Calculated properties

Compound & Space group & Case & Theory & D(E) averaged from about 0.2 eV below to about 0.2 eV above E$_F$ [states/eV per atom] \\
\hline
MgZrSn intermetallic & P4/nmm & (100) surface, t$_{film}$ = 10.2 Å & HSE12 & 0.414 \\